Calculated properties

compound, symmetry, system, method, remark, result
Al2GaP2As, No. 107, -, hybrid DFT (HSE06), -, density of states within about 0.2 eV of the Fermi level 0.313 states/eV per atom
Ta5Mn4Ir, P4/mmm, -1.2% uniaxial strain along [110], DFT (r2SCAN), "doubtful: the average over energy may be far from the value at the Fermi level itself, and can even change the other way", density of states within about 0.2 eV of the Fermi level 0.583 states/eV per atom
Cr2Pt3, I4/mmm, -, DFT (PBEsol), -, density of states within about 0.2 eV of the Fermi level 1.041 states/eV per atom; spin polarisation near the Fermi level 9.00 %
LiZnGe, No. 194, -, optB88-vdW, -, density of states within about 0.2 eV of the Fermi level 0.237 states/eV per atom
Sr2ZrNbO6, No. 12, -, DFT (r2SCAN), -, density of states within about 0.2 eV of the Fermi level 0.248 states/eV per atom; shear modulus (Hill average) 65.32 GPa; Young's modulus (Hill average) 173.6 GPa; Poisson's ratio (Hill average) 0.329; longitudinal speed of sound in a polycrystal 6.765 km/s; transverse speed of sound in a polycrystal 3.417 km/s
Ta3SnGe5, C2, -, hybrid DFT (HSE06), -, density of states within about 0.2 eV of the Fermi level 0.312 states/eV per atom
TiIrCoRu, No. 216, -, PBEsol+SOC, -, "density of states within about 0.2 eV of the Fermi level 1.833 states/eV per atom; largest spin moment on one atom 1.518 μB; largest orbital moment on one atom, in size 0.080 μB"
NbMoS4, -, "sheet, +4% biaxial strain in its plane", r2SCAN+rVV10, -, density of states within about 0.2 eV of the Fermi level 0.382 states/eV per atom
Lu4Pd5In, No. 123, -, r2SCAN-L, -, density of states within about 0.2 eV of the Fermi level 0.567 states/eV per atom
Ti3STe5, No. 156, -, r2SCAN+D3(BJ), -, density of states within about 0.2 eV of the Fermi level 0.403 states/eV per atom
Hf5TaAg2, No. 115, -, mBEEF, -, density of states within about 0.2 eV of the Fermi level 0.918 states/eV per atom
Ti4N5, No. 87, sheared by +5.4% between the [110] and [001] axes, DFT (PBEsol), -, density of states within about 0.2 eV of the Fermi level 0.224 states/eV per atom; energy relative to the unstrained cell 14.86 meV/atom; shear stress 8.773 GPa
Ag2GeSiTe4, No. 42, [001] axis strained uniaxially by -2%, DFT (PBEsol), -, "density of states within about 0.2 eV of the Fermi level 0.066 states/eV per atom; energy relative to the unstrained cell 0.834 meV/atom; uniaxial stress, positive in tension -0.415 GPa"
MoReSe2Te2, No. 187, -, DFT (r2SCAN), -, density of states within about 0.2 eV of the Fermi level 0.431 states/eV per atom
Co3Ag2Cu2, No. 8, -, DFT (r2SCAN), -, density of states within about 0.2 eV of the Fermi level 0.590 states/eV per atom; spin polarisation near the Fermi level -55.00 %; largest spin moment on one atom 2.029 μB
BaCuZn2, No. 160, -, rSCAN, -, density of states within about 0.2 eV of the Fermi level 0.555 states/eV per atom; mean Fermi velocity 5.639 10⁵ m/s; energy relative to the Cmcm structure 4.10 meV/atom
NbMoCo6, No. 123, -, DFT (r2SCAN), -, density of states within about 0.2 eV of the Fermi level 0.870 states/eV per atom; spin polarisation near the Fermi level -53.98 %; shear modulus (Hill average) 98.64 GPa; Young's modulus (Hill average) 257.3 GPa; elastic constant C11 279.4 GPa; elastic constant C12 179.9 GPa
Sc3SnO, No. 221, -, hybrid DFT (HSE06), -, density of states within about 0.2 eV of the Fermi level 0.852 states/eV per atom
Nb2AlC MAX phase, -, sheared by +1.2% between the [1-100] and [11-20] axes, DFT (LDA), -, density of states within about 0.2 eV of the Fermi level 0.403 states/eV per atom
Nb4CrCuB4, P4/m, -, DFT (r2SCAN), -, density of states within about 0.2 eV of the Fermi level 0.223 states/eV per atom
SrCoS2, No. 129, -, DFT (PBEsol), -, density of states within about 0.2 eV of the Fermi level 0.626 states/eV per atom
Ca2NiN2, No. 12, [010] axis strained uniaxially by +1%, r2SCAN+rVV10, -, "density of states within about 0.2 eV of the Fermi level 0.249 states/eV per atom; energy relative to the unstrained cell 0.851 meV/atom; uniaxial stress, positive in tension 1.833 GPa"
Ti2N2Se, No. 164, -, DFT (PBEsol), -, density of states within about 0.2 eV of the Fermi level 0.170 states/eV per atom; shear modulus (Hill average) 71.86 GPa; Young's modulus (Hill average) 188.1 GPa; elastic constant C11 267.7 GPa; elastic constant C12 156.5 GPa; elastic constant C13 97.61 GPa
Nb2MoRu4Ag, P4/mmm, "-3% biaxial strain in the (001) plane, other dimensions held", rMS-RPBEl, -, "density of states within about 0.2 eV of the Fermi level 0.732 states/eV per atom; energy relative to the unstrained cell 49.29 meV/atom; mean in-plane stress, positive in tension -17.84 GPa"